{"formula": "Si3N4(0001) (beta phase) with surface concentrations of 6.0 × 10¹⁴ F/cm² and 6.0 × 10¹⁴ NH/cm²", "case": "ligand transfer F* + AlCl(CH3)2 → CH3* + AlFCl(CH3), which hands CH3 to a top Si atom (originally bonded to 3 N and 1 F), cell area 1.50 nm²", "xc": "transition-state theory on HSE06-D3(BJ)//r²SCAN+rVV10", "remark": "r2SCAN+rVV10 missed its lab check on barriers; a higher saddle may lie on the way", "log10 of the rate per vacant site in s⁻¹ for barrier crossing from the gas phase, 1 Torr and 150 °C": -12.5, "log10 of the rate per vacant site in s⁻¹ for barrier crossing from the gas phase, 1 Torr and 250 °C": -10.3, "log10 of the rate per vacant site in s⁻¹ for barrier crossing from the gas phase, 1 Torr and 350 °C": -8.9, "log10 of the surface reaction rate constant in s⁻¹ at 150 °C, from the adsorbed state": -10.8, "log10 of the surface reaction rate constant in s⁻¹ at 250 °C, from the adsorbed state": -6.6, "log10 of the surface reaction rate constant in s⁻¹ at 350 °C, from the adsorbed state": -3.7}
{"formula": "bare (100)-oriented germanium surface with asymmetric dimers in a primitive (2×2) pattern", "case": "Zr atom (in Cl3Zr; bonded to 3 Cl, and to 3 Ge of the surface) of the adsorbed product of the step ZrCl4 → ZrCl3* + Cl*, θ = 0.78 nm⁻²", "xc": "PBEsol ΔSCF on r²SCAN+rVV10 geometries", "remark": "its lab check passed, but had no case like this; its calibration, in a metal, may not carry over; the product may have lower forms; less sure, as electrons probably drifted into a level that the hole pulls down; less sure for a transition metal in a compound", "E_B(Zr 3d5/2) (adsorbate-free surface E_vac = 0, calibrated to one experimental line) [eV]": 185.25}
{"formula": "wurtzite aluminum nitride", "sg": "P63mc, hexagonal", "case": "Al-site Mg adjacent to an Al vacancy defect (MgAl–VAl), charge 0, spin 1, about Cs symmetry, nucleus: Al with 4 N at 1.87 to 1.88 Å, 3.81 Å from the atom with the most spin, mean of 2 alike", "xc": "DD-PBE0 on HSE06 geometries", "remark": "the ground state is unsure; may be spin-contaminated; the isotropic part lacks core polarization", "isotropic ²⁷Al HFCC [MHz]": -14.1, "axial part b of the aluminum-27 hyperfine interaction (A∥ = A_iso + 2b) [MHz]": 0.67}
{"formula": "amorphous In-Ga-Zn oxide (In:Ga:Zn = 1:4:1)", "case": "O atom (bonded to 1 In and 2 Ga; 2.67 Å from the defect) at an O vacancy holding one H (charge -1; as H on metal; the missing O was bonded to 3 Ga; nearest metals Ga at 1.6 Å, Ga at 1.7 Å, Ga at 2.1 Å, Ga at 3.4 Å and Ga at 3.5 Å)", "xc": "HSE06 on r²SCAN geometries", "remark": "such values missed their lab check; a learned potential made the glass; metals trap two of the electrons, and in HSE06 such forms are almost never as stable as charge +1", "nuclear quadrupole coupling constant C_Q of ¹⁷O [MHz]": 4.92}
{"formula": "the intermediate in the aqueous cleavage of the Ge-Ge bond of GeH-Ge at a corner of a ten-atom cage cut from germanium and capped with H, as on a (111) face (a cluster model of germanium) by HF", "case": "3 further explicit waters, etchant at 1 mol/L, dissociative path; at this point: with the bond broken and nothing in its place", "xc": "B3LYP-D4/C-PCM", "interatomic distance r(Ge-Ge) for the bond to the departing group [Å]": 3.218}
{"formula": "shorted metal-ferroelectric-metal structure of Pca2_1 ZrO2(001) with W(110) as top and bottom electrodes", "case": "8 cation planes thick, bcc W strained to fit the film, abrupt single-domain model, polarization counted from cubic fluorite, with 1/2 O removed and 1/2 N added for each outermost cation at its top interface, polarized away from the top interface, at the interface that the polarization points away from", "xc": "r²SCAN+rVV10", "remark": "not checked against measurements", "maximum protrusion of film oxygen beyond the film's outermost cations [Å]": 1.73}
{"formula": "(0001) face of 4H-SiC with each surface silicon capped by a single hydrogen atom", "case": "band of the antisymmetric C-H stretch of CH3 bonded to N (the 2nd highest in wavenumber of 3 such; 3 modes per cell) at the reacting site after the step Si-H* + Hf(NMe2)4 → Si-Hf(NMe2)3* + HNMe2, simulation cell of 1.0 nm²", "xc": "DFT (PBEsol)", "remark": "not checked against measurements; the product may have lower forms", "infrared intensity per cell for polarization perpendicular to the surface [km/mol]": 3.5}
{"formula": "wurtzite gallium nitride", "case": "Ga-site Ir (IrGa), charge +1, spin 1/2, about Cs symmetry, nucleus: Ga with 4 N at 1.93 to 1.99 Å, 3.13 Å from the atom with the most spin, mean of 2 alike", "xc": "hybrid DFT (HSE06)", "remark": "the isotropic part lacks core polarization", "⁶⁹Ga A-tensor eigenvalue of least magnitude [MHz]": -11.7, "⁶⁹Ga A-tensor eigenvalue of intermediate magnitude [MHz]": -13.9, "⁶⁹Ga A-tensor eigenvalue of largest magnitude [MHz]": -15.0}
{"formula": "oxidation of Si(OH)3-H at its Si-H bond by NH3-containing aqueous H2O2", "case": "multi-step oxidation pathway, 3 extra explicit waters, 1 mol L⁻¹ pre-associated etchant", "xc": "r²SCAN-D4/SMD//B3LYP-D4", "remark": "this method missed its lab check", "largest free energy barrier at 25 °C measured from the reactants or any preceding minimum [kJ/mol]": 39.8, "log₁₀(k_TST/s⁻¹) per bond (25 °C, [preassociated etchant] = 1 M)": 5.8}
{"formula": "gas-phase ion-pair formation e⁻ + Sc(NH2)(OiPr)2 → Sc(OiPr)2⁺ + NH2⁻ + e⁻", "xc": "B2GP-PLYP-D3(BJ)//ωB97X-D3(BJ)", "remark": "not checked against measurements", "thermodynamic threshold energy at 0 K [eV]": 9.10}
{"formula": "a-GaZnO (Ga:Zn = 1:1)", "case": "Zn atom (bonded to 4 O at 1.91 to 2.01 Å), non-defective cell, melt-quench realization 6", "xc": "HSE06 on r²SCAN geometries", "remark": "such values missed their lab check; a learned potential made the glass", "C_Q (e²qQ/h) of ⁶⁷Zn [MHz]": 19.1}
{"formula": "orthorhombic Sb2Se3", "sg": "Pnma", "case": "interstitial W", "xc": "DD-RSH-CAM", "nearest-neighbour W–Se distance, charge state -3 [Å]": 2.57, "nearest-neighbour W–Se distance, charge state -4 [Å]": 2.57}
{"formula": "a-InGaO (In:Ga = 3:1)", "case": "O atom (bonded to 3 In at 2.04 to 2.15 Å) (the higher in coupling of 2 such), non-defective cell, melt-quench realization 6", "xc": "DFT (r2SCAN)", "remark": "such values missed their lab check; a learned potential made the glass", "nuclear quadrupole coupling constant C_Q of ¹⁷O [MHz]": 5.80, "quadrupolar asymmetry parameter η_Q": 0.34}
{"formula": "clean (110) surface of GaP", "case": "neutral B atom on Ga's site, surface supercell of 1.25 nm²", "xc": "HSE06-D3(BJ)//r²SCAN+rVV10", "remark": "r2SCAN+rVV10 missed its lab check", "segregation energy from the sixth atomic layer to the top atomic layer, negative if favourable [eV]": -0.14, "segregation energy from the sixth atomic layer to the second atomic layer, negative if favourable [eV]": -0.17, "segregation energy from the sixth atomic layer to the third atomic layer, negative if favourable [eV]": -0.06, "ΔE_seg (L6 → L4), <0 favourable [eV]": -0.03}
{"formula": "amorphous InGaZnO4 slab bearing 6.9 OH per square nanometer of surface", "case": "gain peak (mostly the O-H stretch of hydrogen-bonded OH bonded to two Zn) in the infrared difference spectrum (after less before, reacting groups only, field normal to the surface, 20 cm-1 line width) of the step O-HfCl3* + H2O → O-HfCl2(OH)* + HCl (earlier: HfCl4 binds at O-H and loses Cl as HCl), simulation cell of 1.2 nm²", "xc": "r²SCAN+rVV10", "remark": "such values missed their lab check in r2SCAN+rVV10; one small patch, and a learned potential made the glass; other bonds also changed, which the equation doesn't show; the product may have lower forms", "harmonic frequency [cm⁻¹]": 3562}
{"formula": "β-ZrF4 (100) surface", "case": "ligand transfer F* + Zn(C2H5)2 → C2H5* + ZnF(C2H5), which hands C2H5 to a top Zr atom (originally bonded to 6 F), cell area 1.54 nm²", "xc": "r²SCAN+rVV10", "remark": "not checked against measurements", "E_ads of the reactant prior to reaction (more negative = stronger binding) [eV]": -0.63, "ΔE_rxn (separated reactants → separated products) [eV]": 0.80}
{"formula": "2H-MoSe2 (space group P63/mmc) with V replacing 4.17% of the Mo atoms (6.7×10²⁰ cm⁻³)", "case": "layered crystal in bulk form, neutral dopant superlattice, r2SCAN+rVV10 cell parameters of the undoped host, SOC excluded", "xc": "r²SCAN on r²SCAN+rVV10 geometries", "remark": "not checked against measurements", "number of valence-band holes per acceptor": 1}
{"formula": "clean Cu2O(111) slab", "case": "C atom (in C5H8N2; bonded to 3 H and N; one of 2 alike) of reacted 1,3-dimethylimidazol-2-ylidene (turned into C5H8N2O (with O from the slab, with no bond to the surface)), θ = 0.81 nm⁻²", "xc": "r²SCAN ΔSCF on r²SCAN+rVV10 geometries", "remark": "its lab check passed, but had no case like this; another termination may be more stable; the surface is metastable, as it has a lower form; includes a rearrangement of the slab; other products may be lower", "E_B(C 1s) (adsorbate-free surface E_vac = 0, calibrated to one experimental line) [eV]": 291.74}
{"formula": "gaseous CoCp(chd)", "case": "name: (1,3-cyclohexadiene)(cyclopentadienyl)cobalt", "xc": "ωB97M-V//ωB97X-D3(BJ)", "remark": "spin-contaminated", "Co 3d contribution to the orbital occupied by the extra electron at the optimized anion geometry [%]": 63, "C 2p contribution to the orbital occupied by the extra electron at the optimized anion geometry [%]": 34, "excess-electron orbital RMS radius (optimised anion) [Å]": 1.7}
{"formula": "bare rutile GeO2(110)", "case": "ordered monolayer of the phosphonic acid C10H6F17O3P (R-PO(OH)2 → RPO3H* + H*, R = 1H,1H,2H,2H-perfluorodecyl, H* on a surface anion), 2.8 molecules per nm², 1 per cell", "xc": "rev-vdW-DF2", "remark": "this kind of calculation missed its lab check; sensitive to the slab's thickness", "monolayer thickness (top atom of the uncoated surface to top atom of the molecules, excluding H) [Å]": 12.1}
{"formula": "OH-terminated SiO2(101) (α-cristobalite, single silanols, 4.9 OH nm⁻²)", "case": "etch step (*CH2)2(*O)SiF + H(g) → (*CH2)2SiF• + *OH (H• breaking the Si-O back bond, from the O side; CH2 in place of two of the site's O neighbours), in-plane cell area of 1.63 nm²", "xc": "RPBE//r²SCAN+rVV10", "remark": "not checked against measurements", "E_ads = E(surface + reactant) − E(surface) − E(reactant) [eV]": 0.03, "energy of reaction (infinitely separated reactants to product) [eV]": 1.22, "E(product) − E(separated reactants) at the best site found [eV]": 0.78}
{"formula": "thermal ALD of NiSi from Ni(N,N'-dimethylacetamidinate)2 followed by SiH3CH3 on the Ni/Si-terminated NiSi(010) surface (cell axes ordered b < a < c)", "case": "doses: 10 Pa for 2 s then 100 Pa for 10 s, with 5 s purges, Me-amd: N,N'-dimethylacetamidinate", "xc": "a mean-field microkinetic model on optB88-vdW//rev-vdW-DF2 (worse than guessing on published processes)", "remark": "this model missed its lab check; growth from the precursor alone may be false; the precursor already loosens a ligand as it lands; the model has no sink for the precursor's carbon, so any that stays limits growth; saturation is unsure, as dense layers rebuild the surface; no growth of NiSi, with solid C favoured; that may be false, as this functional puts deposition too far uphill", "net growth per cycle of nickel at a deposition temperature of 100 °C [atoms/nm²]": 0.071, "net growth per cycle of silicon at a deposition temperature of 100 °C [atoms/nm²]": 0.035}
{"formula": "the reaction AlCpCl* → Al(Cp)* + Cl* on Al/Ir-terminated IrAl(110)", "xc": "harmonic transition-state theory on rev-vdW-DF2", "remark": "this method missed its lab check on barriers; an adsorbate's ring lies on the surface, and has nearly left its metal", "log10 k_f(200 °C) in s⁻¹": 1.6, "log10 k_f(300 °C) in s⁻¹": 3.9, "log10 k_f(400 °C) in s⁻¹": 5.5}
{"formula": "AlGa3P4", "sg": "P-43m, #215", "case": "Bi-on-Al substitution, ordered phase of the alloy", "xc": "hybrid DFT (HSE06)", "nearest-neighbour Bi–P distance, charge state +2 [Å]": 2.57, "off-center displacement of Bi (charge state +2) [Å]": 0.00, "nearest-neighbour Bi–P distance, charge state +1 [Å]": 2.62, "off-center displacement of Bi (charge state +1) [Å]": 0.00, "nearest-neighbour Bi–P distance, charge state 0 [Å]": 2.68, "off-center displacement of Bi (charge state 0) [Å]": 0.01}
{"formula": "gaseous AcOnBu", "case": "name: butyl acetate", "xc": "CCSD(T)//ωB97X-D3(BJ)", "vertical ionisation energy (VIE) [eV]": 10.38}
{"formula": "orthorhombic nickel trialuminide", "sg": "Pnma, orthorhombic", "case": "cleavage along the (001) plane, cementite-type structure, axes c < a < b, cut between atomic planes 1.10 Å apart, with Al outermost on both sides", "xc": "DFT (r2SCAN)", "cleavage stress σ at an opening of 0.15 Å (unrelaxed) [GPa]": 11.9, "cleavage stress σ at an opening of 0.3 Å (unrelaxed) [GPa]": 18.2, "cleavage stress σ at an opening of 0.45 Å (unrelaxed) [GPa]": 21.0, "cleavage stress σ at an opening of 0.54 Å (unrelaxed) [GPa]": 21.4, "cleavage stress σ at an opening of 0.6 Å (unrelaxed) [GPa]": 21.3, "cleavage stress σ at an opening of 0.8 Å (unrelaxed) [GPa]": 19.5}
{"formula": "association complex formed by MoHF5 and AlH3 in the gas phase before they exchange ligands to yield MoH2F4 and AlH2F", "case": "S = 0", "xc": "ωB97M-V//ωB97X-D3(BJ)", "remark": "not checked against measurements", "enthalpy relative to the separated reactants at 298 K [kJ/mol]": -28.3}
{"formula": "a-InGaZnO (In:Ga:Zn = 10:1:1)", "case": "O atom (bonded to 2 In and 1 Ga; 2.59 Å from the defect) at interstitial H (charge -1; as H on metal; nearest metals In at 1.9 Å, In at 2.1 Å, Ga at 2.3 Å, Ga at 2.6 Å and In at 2.8 Å)", "xc": "DFT (r2SCAN)", "remark": "not checked against measurements; a learned potential made the glass; usually not the lowest form at this charge; without the cell's charged background, about 0.2 eV higher per unit of positive charge; with the core hole its sign may differ", "O 1s binding energy shift in the initial-state approximation, relative to the O mean in the pristine film [eV]": 0.34, "change in the atom's initial-state O 1s binding energy on introducing the defect [eV]": -0.04}
{"formula": "amorphous In-Ga oxide (In:Ga = 2:1)", "case": "O atom (bonded to 3 In; 2.07 Å from the defect) at an O vacancy holding two H (charge +2; as one H on metal and a hydroxyl; the missing O was bonded to 4 In; nearest metals In at 2.1 Å, In at 2.2 Å, In at 2.5 Å, In at 2.6 Å and Ga at 3.6 Å)", "xc": "HSE06 on r²SCAN geometries", "remark": "such values missed their lab check; a learned potential made the glass", "nuclear quadrupole coupling constant C_Q of ¹⁷O [MHz]": 6.19}
{"formula": "protonolysis reaction ScBr3 + (CH3)2NNH2 → Sc(CH3N(CH3)NH)Br2 + HBr in the gas phase", "xc": "collision-limit rate theory on PW6B95-D3(BJ)//ωB97X-D3(BJ)", "remark": "the same calculation in ωB97M-V missed its lab check on rates; no saddle was found, and the real rate may be far lower; the pair may be trapped as a complex", "upper bound on log10 k_HPL at 100 °C (k in cm³/molecule/s)": -12.1, "upper bound on log10 k_HPL at 200 °C (k in cm³/molecule/s)": -11.8, "upper bound on log10 k_HPL at 300 °C (k in cm³/molecule/s)": -11.5, "upper bound on log10 k_HPL at 400 °C (k in cm³/molecule/s)": -11.3}
{"formula": "CCH2CHCC adsorbed on Ir(100)", "xc": "r²SCAN+rVV10//rev-vdW-DF2", "remark": "the same calculation in rev-vdW-DF2 missed its lab check", "formation energy relative to CH4(g) and H2(g) [eV]": 4.80}
{"formula": "interstitial O near the interface of SiO2 on the polar faces of GaN", "case": "0.1 Å from interface 1 on the GaN side, Ga-polar GaN(0001)/SiO2, bound to 2 Si in the 0 charge state and 2 Ga in the -2 state", "xc": "hybrid DFT (HSE06)", "remark": "one site in one model; the defect moves or rebonds away from this site; this method missed its lab check; includes rebonding", "configuration-coordinate difference ΔQ between the 0 and -1 charge states [amu^½ Å]": 7.8}